First-principles data

## Mg₃Pt₃Zn₂ (space group P6₃/mcm), Al substitutional on Zn (Al_Zn), 1 in 8
HSE results
remark: doubtful
substitution energy: -0.7 eV